Calculated properties

harmonic transition-state theory on rev-vdW-DF2 gives the surface reaction between Al(CH$_{3}$)$_{3}$* and MoF$_{6}$* giving Al(CH$_{3}$)$_{3}$F* and MoF$_{5}$* on molybdenum (111) (remark: this method missed its lab check on barriers; the path may rise further; only an estimate, as no saddle converged; further bonds break past the saddle) a lg(k$_{rev}$/s⁻¹) at 300 °C, site-normalised, unit coverages of 1.0. harmonic transition-state theory on optB88-vdW//rev-vdW-DF2 predicts that the reaction Ru(Cp)* + O* → Ru(cyclo[CCHCHCHCH])* + OH* on Ru(0001) (remark: the same calculation in rev-vdW-DF2 missed its lab check on barriers; an adsorbate's ring lies on the surface, and has nearly left its metal) has a lg(k$_{rev}$/s⁻¹) at 300 °C, site-normalised, unit coverages of 2.9. harmonic transition-state theory on RPBE//rev-vdW-DF2 gives the reaction Ir(EtCp)(cod)* + O* → Ir(cyclo[CH2CH2CHCHCH2CHCHCH])(EtCp)* + OH* on Ir(100) (cod: 1,5-cyclooctadiene) (remark: an adsorbate's ring lies on the surface, and has nearly left its metal) a lg(k$_{rev}$/s⁻¹) at 300 °C, site-normalised, unit coverages of -10.6. harmonic transition-state theory on optB88-vdW//rev-vdW-DF2 predicts that SiH$_{2}$I$_{2}$* dissociation to SiH$_{2}$I* + I* on the (112) face of Si-terminated tetragonal WSi$_{2}$ carrying 4.8 CH$_{3}$ per nm² (cell cross-section 1.24 nm^2) (remark: the same calculation in rev-vdW-DF2 missed its lab check on clean surfaces' barriers; the surface itself rearranges; the barrier may be too high, as the path starts above the reactants' lowest state; the layer rearranges into a higher form than its reference, and a lower one may exist) has a lg(k$_{rev}$/s⁻¹) at 300 °C, site-normalised, unit coverages of 2.0.